Crystal & Symmetry & Method & Result \\
\hline
ScHf2Fe & Cmcm & r2SCAN meta-GGA & maximum integrated spin magnetization within an atomic sphere 1.69 μ_B \\
CaFeTi2N4 & Cmcm & r2SCAN meta-GGA & maximum integrated spin magnetization within an atomic sphere 2.66 μ_B \\
CuMoO3F2 & P2_1/m & r²SCAN+U & maximum integrated spin magnetization within an atomic sphere 0.78 μ_B; altermagnetic stabilisation energy, min E_other − min EAM -1.1 meV per magnetic atom \\
Sr2YbTaO6 & P2_1/c & r2SCAN meta-GGA & maximum integrated spin magnetization within an atomic sphere 0.94 μ_B; altermagnetic stabilisation energy, min E_other − min EAM -0.8 meV per magnetic atom \\